| compound | symmetry | case | observed | theory | result |
|---|---|---|---|---|---|
| β-BBO (BBO) | - | -2% uniaxial strain along [0001] | unstrained BaB2O4 (R3c): refractive index 1.67 (single crystal); unstrained BaB2O4 (β, R3c): size of the birefringence 0.1127 (at 1064 nm) | GGA-PBEsol | minimum optical phonon frequency ω$_{min}$ at the Γ point (imaginary modes negative) 59.32 cm^-1; orientationally averaged electronic relative permittivity ε$_r$,∞ 2.908; directionally averaged long-wavelength refractive index 1.705; refractive index difference n$_e$ − n$_o$ -0.133 |
| Zr-Zn-In compound Zr$_3$ZnIn$_2$ | P4/mmm, no. 123 | - | - | PET-MAD-S 1.6 (machine-learned potential) | minimum optical phonon frequency ω$_{min}$ at the Γ point (imaginary modes negative) 69.47 cm^-1 |
| BeAu2GeO4 | I-4 | - | - | SevenNet-0 (machine-learned potential) | minimum optical phonon frequency ω$_{min}$ at the Γ point (imaginary modes negative) -37.72 cm^-1 |
| Sc$_4$Ga$_3$BN$_8$ | P3m1, no. 156 | - | - | PET-OMat-S (machine-learned potential) | minimum optical phonon frequency ω$_{min}$ at the Γ point (imaginary modes negative) -270.6 cm^-1 |
| LaCu$_3$Sb$_2$ (lanthanum copper antimonide) | P$\bar{3}$m1, no. 164 | - | - | PET-OMat-S (machine-learned potential) | minimum optical phonon frequency ω$_{min}$ at the Γ point (imaginary modes negative) 46.79 cm^-1 |
| HgMg$_2$S$_2$Te | Cmc2$_1$, no. 36 | - | - | PET-OMat-S (machine-learned potential) | minimum optical phonon frequency ω$_{min}$ at the Γ point (imaginary modes negative) 28.43 cm^-1 |
| Bi$_2$FeScO$_6$ (bismuth iron scandium oxide) | P4/mmm, no. 123 | - | - | MACE-MPA-0 (machine-learned potential) | minimum optical phonon frequency ω$_{min}$ at the Γ point (imaginary modes negative) -287.1 cm^-1 |
| Pu-Rh compound PuRh$_3$ | Pm$\bar{3}$m, no. 221 | +1.2% biaxial strain in the (111) plane | - | r²SCAN | minimum optical phonon frequency ω$_{min}$ at the Γ point (imaginary modes negative) 122.9 cm^-1 |
| K$_2$AgAuSe$_2$ (potassium silver gold selenide) | P$\bar{6}$m2, no. 187 | - | - | HSE | minimum optical phonon frequency ω$_{min}$ at the Γ point (imaginary modes negative) 34.46 cm^-1 |
| Pt-Co-Ni compound Pt$_4$CoNi$_5$ | P4/mmm, no. 123 | - | - | DFT-LDA | minimum optical phonon frequency ω$_{min}$ at the Γ point (imaginary modes negative) 52.32 cm^-1 |
| alpha-quartz silica | - | - | electronic permittivity 2.4 (α-quartz), refractive index 1.544 (quartz, at 589 nm, birefringent), size of the birefringence 0.009 (quartz, approximate value) | GGA-PBEsol | minimum optical phonon frequency ω$_{min}$ at the Γ point (imaginary modes negative) 121.4 cm^-1; orientationally averaged electronic relative permittivity ε$_r$,∞ 2.481; directionally averaged long-wavelength refractive index 1.575; refractive index difference n$_e$ − n$_o$ 0.010 |
| ordered Ta$_{0.5}$Nb$_{0.5}$As | Imm2, no. 44 | - | - | r²SCAN | minimum optical phonon frequency ω$_{min}$ at the Γ point (imaginary modes negative) 132.6 cm^-1 |